First-principles data

## ordered In$_{0.5}$Ga$_{0.5}$Se in R3m, rhombohedral, neutral H$_\text{i}$, 28-atom supercell
PBE+D3(BJ) results
largest shift of a host atom: 0.569 Å

## Ti$_{3}$PtSi$_{4}$ in Pm, monoclinic, neutral Ti$_\text{i}$, 32-atom supercell
PBEsol results
largest shift of a host atom: 2.144 Å

## TaCr$_{2}$ in P6$_{3}$/mmc, hexagonal, neutral H$_\text{i}$, 36-atom supercell
PBEsol results
largest shift of a host atom: 0.069 Å

## ordered NiAs$_{0.5}$Sb$_{0.5}$ in P$\bar{6}$m2, hexagonal, neutral As$_\text{i}$, 32-atom supercell
PBEsol results
largest shift of a host atom: 2.078 Å

## AlGaMgO4 in R3m, neutral Li interstitial, 28-atom cell
PBEsol results
largest shift of a host atom: 0.179 Å

## nickelous oxide (NiO) in R$\bar{3}$m, rhombohedral, neutral O$_\text{i}$, 28-atom supercell
PBEsol results
largest shift of a host atom: 0.705 Å

## TaNbO5 in Pm, neutral Nb interstitial, under +1% of biaxial strain in the (001) plane (on the ordered crystal's own axes), 28-atom cell
PBEsol results
largest shift of a host atom: 1.022 Å

## SrMg$_{2}$Bi$_{2}$ in P$\bar{3}$m1, trigonal, neutral Mg$_\text{i}$, 30-atom supercell
r2SCAN results
largest shift of a host atom: 0.081 Å

## tetragonal hafnium(IV) oxide, neutral Hf$_\text{i}$, 24-atom supercell at +2.25% (001) epitaxial strain
LDA results
largest shift of a host atom: 0.195 Å

## SnSi3Ge4 in P-43m, neutral Si interstitial, 32-atom cell
r2SCAN results
largest shift of a host atom: 0.136 Å

## PdTaNbS6 in Cm, neutral H interstitial, 27-atom cell
r²SCAN+D3(BJ) results
largest shift of a host atom: 0.090 Å

## ordered W$_{0.75}$Mo$_{0.25}$Se$_{2}$ in Pmm2, orthorhombic, neutral O$_\text{i}$, 24-atom supercell
PBE+D3(BJ) results
largest shift of a host atom: 0.604 Å

## 2H-tungsten(IV) selenide in P6$_{3}$/mmc, hexagonal, neutral F$_\text{i}$, 24-atom supercell at +2.4% (0001) epitaxial strain
PBE+D3(BJ) results
largest shift of a host atom: 0.996 Å

## MgInAlO$_{4}$ in R3m, rhombohedral, neutral Cu$_\text{i}$, 28-atom supercell
PBE results
largest shift of a host atom: 0.608 Å

## BiSb$_{3}$Se$_{3}$Te$_{3}$ in Cm, monoclinic, neutral Te$_\text{i}$, 30-atom supercell
PBE+D3(BJ) results
largest shift of a host atom: 1.458 Å

## CaHfAs$_{2}$ in R$\bar{3}$m, rhombohedral, neutral O$_\text{i}$, biaxial ε$_{∥}$ = -0.5% in (0001) ({111} in cubic indices), 28 atoms/cell
PBEsol results
largest shift of a host atom: 0.340 Å